Task: estimate the r²SCAN result for La2PtAu (Pmc21).
Answer: calculated electronic band gap 0.0 eV

Task: estimate the LDA result for rhombohedral Ti2GaC (R3m) (+1% uniaxial strain parallel to [1-100]).
Answer: calculated electronic band gap 0.0 eV

Q: What does r2SCAN+D3(BJ) give for monoclinic Te3Se4 (C2/m)?
A: The mean atomic volume is 30 Å3/atom.

Task: estimate the HSE result for rhombohedral Sc4Co2NiZn (R-3m) (+3% uniaxial strain parallel to [1-100]).
Answer: electronic density of states near the Fermi level (within about 0.2 eV) 0.523 states/eV per atom, E_strain 6.223 meV atom⁻¹ and σ_uniaxial (tensile > 0) 4.069 GPa